Computed values

1. bond scission of adsorbed CH₃N(CH₂)CH₃ that gives CH₃N(CH)CH₃* and H* on ruthenium (0001): RPBE//rev-vdW-DF2 activation energy from the adsorbed reactant 0.36 eV
2. the reaction Ta((CH3)3CNH)(NH)* → Ta(NH)* + (CH3)3CNH* on N-terminated ε-TaN(10-11): optB88-vdW//rev-vdW-DF2 (remark: the same calculation in rev-vdW-DF2 missed its lab check) activation energy from the adsorbed reactant 0.75 eV
3. bond scission of adsorbed BH₂Cl that gives BHCl* and H* on cobalt (0001): optB88-vdW//rev-vdW-DF2 (remark: the same calculation in rev-vdW-DF2 missed its lab check) activation energy from the adsorbed reactant 0.30 eV, energy of the activated complex relative to the reactant in the gas phase -1.56 eV
4. bond scission of adsorbed CHC(O)O that gives CC(O)O* and H* on molybdenum (110): optB88-vdW//rev-vdW-DF2 (remark: the same calculation in rev-vdW-DF2 missed its lab check) activation energy from the adsorbed reactant 0.85 eV
5. fragmentation of surface-bound COH into surface-bound OH and a carbon adatom on the silicon-terminated (011) face of MnP-type RhSi (axes chosen so that b < a < c): rev-vdW-DF2 (remark: this method missed its lab check) activation energy from the adsorbed reactant 0.91 eV
6. elementary step COOH* + * → CO* + OH* on Ir(211): r2SCAN+rVV10//rev-vdW-DF2 (remark: the same calculation in rev-vdW-DF2 missed its lab check) activation energy from the adsorbed reactant 0.46 eV
7. the reaction cyclo[C(CH2CH3)(O)CHCHCHCH]* → (EtCp)* + O* on Rh(111): rev-vdW-DF2 (remark: this method missed its lab check) activation energy from the adsorbed reactant 0.39 eV
8. the reaction SiH3Cl* → SiH2Cl* + H* on W(110): optB88-vdW//rev-vdW-DF2 (remark: the same calculation in rev-vdW-DF2 missed its lab check; it probably has a faster way to split) activation energy from the adsorbed reactant 0.02 eV, energy of the activated complex relative to the reactant in the gas phase -2.49 eV
9. bond scission of adsorbed BCl₃ that gives BCl₂* and Cl* on copper (111): r2SCAN+rVV10//rev-vdW-DF2 (remark: the same calculation in rev-vdW-DF2 missed its lab check) activation energy from the adsorbed reactant 0.18 eV, energy of the activated complex relative to the reactant in the gas phase -0.63 eV
10. *CH₃NCH → *CH₃N + *CH on the Al-terminated (100) facet of RuAl: rev-vdW-DF2 (remark: this method missed its lab check) activation energy from the adsorbed reactant 1.43 eV
11. surface reaction CCN* → C2* + N* on the Si-terminated IrSi(011) surface (axes b < a < c): rev-vdW-DF2 (remark: this method missed its lab check; a much lower path may exist) activation energy from the adsorbed reactant 2.81 eV
12. ligand dissociation step Al(CH₃CH(CH₃)O)(CH₃)_ads → Al(CH₃)_ads + CH₃CH(CH₃)O_ads on the Al-terminated Al₃Ti(110) slab: optB88-vdW//rev-vdW-DF2 (remark: the same calculation in rev-vdW-DF2 missed its lab check; the saddle has no imaginary mode on a rigid slab) activation energy from the adsorbed reactant 0.55 eV
13. bond scission in SiH₂I₂* giving SiHI₂* + H* on Si-terminated tetragonal MoSi₂(112) after adsorption of an additional 16.9 Si atoms nm⁻², supercell area of 1.24 nm²: RPBE//rev-vdW-DF2 (remark: the surface itself rearranges; the layer rearranges into a lower form than its reference; the layer has a lower arrangement that the search missed; counts from the reactant's rearranged layer; a lower path, on which other bonds change too, may exist; the reactant is unbound in this method, so this means little) activation energy from the adsorbed reactant 0.40 eV
14. splitting of chemisorbed SiHI₂ into adsorbed SiI₂ and a hydrogen adatom on Si-terminated NbSi₂(101̄2): r2SCAN+rVV10//rev-vdW-DF2 (remark: the same calculation in rev-vdW-DF2 missed its lab check) activation energy from the adsorbed reactant 0.19 eV
15. reaction iPr-dad* → 2 CH3CH(CH3)NCH* on Ni/Si-terminated NiSi(111), iPr-dad: 1,4-diisopropyl-1,4-diazabutadiene: rev-vdW-DF2 (remark: this method missed its lab check; the surface itself rearranges; the barrier may be too low, as DFT didn't follow the whole path) activation energy from the adsorbed reactant 0.69 eV
16. reaction AlH2(Me-amd)* → AlH(Me-amd)* + H* on Al/Ni-terminated NiAl(110), Me-amd: N,N'-dimethylacetamidinate: r2SCAN+rVV10//rev-vdW-DF2 (remark: the same calculation in rev-vdW-DF2 missed its lab check) activation energy from the adsorbed reactant 0.05 eV, energy of the activated complex relative to the reactant in the gas phase -2.57 eV
17. reaction NO* → N* + O* on Sc/Si-terminated ScSi(010) (axes c < a < b): optB88-vdW//rev-vdW-DF2 (remark: the same calculation in rev-vdW-DF2 missed its lab check) activation energy from the adsorbed reactant 0.00 eV
18. surface reaction CH₃NCH_ads → CH₃NC_ads + H_ads on IrAl(110), Al/Ir termination: RPBE//rev-vdW-DF2 activation energy from the adsorbed reactant 1.17 eV
19. N transfer from adsorbed HfHN to the Hf/N-terminated HfN(100) surface to give HfH* and N*: optB88-vdW//rev-vdW-DF2 (remark: the same calculation in rev-vdW-DF2 missed its lab check; the program warned about an electronic state; the saddle has no imaginary mode on a rigid slab; the top lies below the separated reactants or products) activation energy from the adsorbed reactant 2.75 eV
20. surface reaction CH₃NC_ads → CH₂NC_ads + H_ads on CoSi(100), Co/Si termination: optB88-vdW//rev-vdW-DF2 (remark: the same calculation in rev-vdW-DF2 missed its lab check) activation energy from the adsorbed reactant 1.14 eV
21. Ti(NH₃)F₂* dissociation into TiF₂* and NH₃* on the N/Ti-terminated TiN(100) surface: optB88-vdW//rev-vdW-DF2 (remark: the same calculation in rev-vdW-DF2 missed its lab check) activation energy from the adsorbed reactant 0.56 eV
22. surface reaction AlClI_ads → AlCl_ads + I_ads on Al₃Sc(111), Al/Sc termination: RPBE//rev-vdW-DF2 activation energy from the adsorbed reactant 0.05 eV
23. the reaction SiFI3* → SiI3* + F* on Si-terminated C54-TiSi2(111): rev-vdW-DF2 (remark: this method missed its lab check; the path may rise further; only an estimate, as no saddle converged; further bonds break past the saddle) activation energy from the adsorbed reactant 0.29 eV, energy of the activated complex relative to the reactant in the gas phase -0.38 eV
24. CH₃CHCH₂_ad → CH₃CCH₂_ad + H_ad on δ-Ni₂Si (100) (Ni-terminated, axes b < a < c): rev-vdW-DF2 (remark: this method missed its lab check) activation energy from the adsorbed reactant 0.99 eV, energy of the activated complex relative to the reactant in the gas phase -0.39 eV